Calculated properties

When a two-dimensional crystal of SnPt2SSe5 (in-plane uniaxial ε = +1%, ⊥ shortest lattice translation, other dimensions kept constant) is calculated with GGA-PBE (remark: doubtful), the ionization potential is 5.58 eV. When a two-dimensional crystal of ordered W0.5Mo0.5S2 (+1.5% in-plane biaxial strain) is calculated with HSE06@PBE, the ionization potential is 6.00 eV. When a two-dimensional crystal of ordered GaSe0.5S0.5 (+4.5% in-plane biaxial strain) is calculated with MS2 (remark: doubtful), the ionization potential is 5.97 eV. When a two-dimensional crystal of Ga6Se5S is calculated with SCAN (remark: doubtful), the ionization potential is 6.11 eV. When a sheet of Sb2Se2Te (+0.75% uniaxial strain in its plane, at right angles to a shortest lattice vector) is calculated with HSE06@PBE, the ionization potential is 5.73 eV. We ran HSE06@PBE on a two-dimensional crystal of ordered GaTe0.25Se0.5S0.25 (remark: doubtful) and found that its ionization potential is 5.72 eV. When a sheet of InGa5Te6 (+1.2% biaxial strain in its plane) is calculated with r²SCAN+D3(BJ), the ionization potential is 5.37 eV. We ran GGA-PBEsol on a two-dimensional crystal of ordered MoS0.5Se1.5 (uniaxial ε = +1.5% along the shortest lattice translation) (remark: doubtful) and found that its ionization potential is 5.36 eV. When a two-dimensional crystal of AgBiCl4 (silver bismuth chloride) (uniaxial ε = +2% along the shortest lattice translation) is calculated with HSE06@PBE, the ionization potential is 7.42 eV. When a two-dimensional crystal of MoSSe is calculated with HSE06@PBE (remark: doubtful), the ionization potential is 6.15 eV. When a two-dimensional crystal of GeSSe (+0.8% in-plane biaxial strain) is calculated with GGA-PBEsol (remark: doubtful), the ionization potential is 5.67 eV. When a two-dimensional crystal of CdI2 (cadmium iodide) is calculated with HSE, the ionization potential is 6.95 eV. When a two-dimensional crystal of HfNI is calculated with HSE06@PBE, the ionization potential is 5.56 eV. When a two-dimensional crystal of AlN (aluminum nitride) is calculated with GGA-PBE, the ionization potential is 5.32 eV. We ran HSE03 on a two-dimensional crystal of SnSSe and found that its ionization potential is 6.51 eV. When a two-dimensional crystal of Sn3S4Se2 (in-plane uniaxial ε = +1.5%, ⊥ shortest lattice translation, other dimensions kept constant) is calculated with PBE+D3(BJ), the ionization potential is 6.13 eV.